- rhombohedral Sr<sub>2</sub>CuAl (R3m, #160): r2SCAN+rVV10 (remark: metallic, and in good metals electrons carry most of the heat) electronic thermal conductivity at 300 K from the Wiedemann–Franz law (r2SCAN) 17 W/(m·K), Pugh's ratio B/G 2.77, longitudinal elastic wave velocity (v<sub>l</sub>) 3.12 km s⁻¹, v<sub>t</sub> 1.54 km s⁻¹, mean sound velocity v<sub>m</sub> 1.73 km s⁻¹, T<sub>Debye</sub> 160 K, κ<sub>min</sub> 0.33 W/(m·K)
- tetragonal Ni<sub>2</sub>AuGa (P4/mmm, #123): DFT (r2SCAN) (remark: metallic, and in good metals electrons carry most of the heat) Wiedemann–Franz estimate of κ<sub>e</sub> at T = 300 K 23 W/(m·K), Pugh's ratio B/G 2.52, longitudinal elastic wave velocity (v<sub>l</sub>) 4.79 km s⁻¹, v<sub>t</sub> 2.44 km s⁻¹, mean sound velocity v<sub>m</sub> 2.74 km s⁻¹, T<sub>Debye</sub> 347 K, κ<sub>min</sub> 0.98 W/(m·K)
- rhombohedral Mg<sub>2</sub>Ni<sub>3</sub>P (R-3m, #166): DFT (r2SCAN) (remark: metallic, and in good metals electrons carry most of the heat) Wiedemann–Franz estimate of κ<sub>e</sub> at T = 300 K 46 W/(m·K), Pugh's ratio B/G 1.81, longitudinal elastic wave velocity (v<sub>l</sub>) 6.67 km s⁻¹, v<sub>t</sub> 3.76 km s⁻¹, mean sound velocity v<sub>m</sub> 4.18 km s⁻¹, T<sub>Debye</sub> 535 K, κ<sub>min</sub> 1.5 W/(m·K)
- SrPt2Cu3 (P6/mmm): DFT (r2SCAN) (remark: metallic, and in good metals electrons carry most of the heat) carrier thermal conductivity LσT at 300 K calculated with PBEsol 62 W/(m·K), Pugh's ratio B/G 2.43, longitudinal elastic wave velocity (v<sub>l</sub>) 4.18 km s⁻¹, v<sub>t</sub> 2.15 km s⁻¹, mean sound velocity v<sub>m</sub> 2.41 km s⁻¹, T<sub>Debye</sub> 280 K, κ<sub>min</sub> 0.72 W/(m·K)
- tetragonal Sm<sub>2</sub>Pd<sub>2</sub>Cd (P4/mbm, #127): DFT (r2SCAN) (remark: metallic, and in good metals electrons carry most of the heat) Wiedemann–Franz estimate of κ<sub>e</sub> at T = 300 K 17 W/(m·K), Pugh's ratio B/G 2.83, longitudinal elastic wave velocity (v<sub>l</sub>) 3.68 km s⁻¹, v<sub>t</sub> 1.80 km s⁻¹, mean sound velocity v<sub>m</sub> 2.03 km s⁻¹, T<sub>Debye</sub> 213 K, κ<sub>min</sub> 0.50 W/(m·K)
- tetragonal LaCuGa<sub>2</sub>Al<sub>4</sub> (P4/mmm, #123): DFT (r2SCAN) (remark: metallic, and in good metals electrons carry most of the heat) Wiedemann–Franz estimate of κ<sub>e</sub> at T = 300 K 34 W/(m·K), Pugh's ratio B/G 1.54, longitudinal elastic wave velocity (v<sub>l</sub>) 5.69 km s⁻¹, v<sub>t</sub> 3.35 km s⁻¹, mean sound velocity v<sub>m</sub> 3.72 km s⁻¹, T<sub>Debye</sub> 418 K, κ<sub>min</sub> 0.99 W/(m·K)
- hexagonal Zr<sub>6</sub>CuTe<sub>2</sub> (P-62m, #189): DFT (r2SCAN) (remark: metallic, and in good metals electrons carry most of the heat) Wiedemann–Franz estimate of κ<sub>e</sub> at T = 300 K 13 W/(m·K), Pugh's ratio B/G 1.94, longitudinal elastic wave velocity (v<sub>l</sub>) 5.18 km s⁻¹, v<sub>t</sub> 2.87 km s⁻¹, mean sound velocity v<sub>m</sub> 3.19 km s⁻¹, T<sub>Debye</sub> 342 K, κ<sub>min</sub> 0.79 W/(m·K)
- orthorhombic SrCuSn<sub>2</sub> (Cmcm, #63): DFT (r2SCAN) (remark: metallic, and in good metals electrons carry most of the heat) Wiedemann–Franz estimate of κ<sub>e</sub> at T = 300 K 31 W/(m·K), Pugh's ratio B/G 1.89, longitudinal elastic wave velocity (v<sub>l</sub>) 3.84 km s⁻¹, v<sub>t</sub> 2.14 km s⁻¹, mean sound velocity v<sub>m</sub> 2.38 km s⁻¹, T<sub>Debye</sub> 241 K, κ<sub>min</sub> 0.52 W/(m·K)
- tetragonal LaPt<sub>3</sub>B (P4mm, #99): DFT (r2SCAN) (remark: metallic, and in good metals electrons carry most of the heat) Wiedemann–Franz estimate of κ<sub>e</sub> at T = 300 K 85 W/(m·K), Pugh's ratio B/G 2.78, longitudinal elastic wave velocity (v<sub>l</sub>) 4.23 km s⁻¹, v<sub>t</sub> 2.09 km s⁻¹, mean sound velocity v<sub>m</sub> 2.34 km s⁻¹, T<sub>Debye</sub> 272 K, κ<sub>min</sub> 0.71 W/(m·K)
- orthorhombic NiIr<sub>2</sub> (Immm, #71): DFT (r2SCAN) (remark: metallic, and in good metals electrons carry most of the heat) Wiedemann–Franz estimate of κ<sub>e</sub> at T = 300 K 67 W/(m·K), Pugh's ratio B/G 1.95, longitudinal elastic wave velocity (v<sub>l</sub>) 5.44 km s⁻¹, v<sub>t</sub> 3.00 km s⁻¹, mean sound velocity v<sub>m</sub> 3.35 km s⁻¹, T<sub>Debye</sub> 423 K, κ<sub>min</sub> 1.1 W/(m·K)
- V3Mo2Rh (P4/mmm): DFT (r2SCAN) (remark: metallic, and in good metals electrons carry most of the heat) Wiedemann–Franz estimate of κ<sub>e</sub> at T = 300 K 22 W/(m·K), Pugh's ratio B/G 3.29, longitudinal elastic wave velocity (v<sub>l</sub>) 6.18 km s⁻¹, v<sub>t</sub> 2.87 km s⁻¹, mean sound velocity v<sub>m</sub> 3.24 km s⁻¹, T<sub>Debye</sub> 399 K, κ<sub>min</sub> 1.1 W/(m·K)
- rock-salt InP (Fm-3m): DFT (r2SCAN) (remark: metallic, and in good metals electrons carry most of the heat) Wiedemann–Franz estimate of κ<sub>e</sub> at T = 300 K 15 W/(m·K), Pugh's ratio B/G 2.02, longitudinal elastic wave velocity (v<sub>l</sub>) 4.92 km s⁻¹, v<sub>t</sub> 2.69 km s⁻¹, mean sound velocity v<sub>m</sub> 3.00 km s⁻¹, T<sub>Debye</sub> 325 K, κ<sub>min</sub> 0.76 W/(m·K); vs experimental value: InP (F-43m): longitudinal speed of sound = 4.99 km/s, transverse speed of sound = 3.1 km/s, Debye temperature = 321 K